When MoSi$_3$C$_4$ (P3m1) is calculated with PET-MAD-S 1.6 (machine-learned potential), the volume is 11 Å3/atom.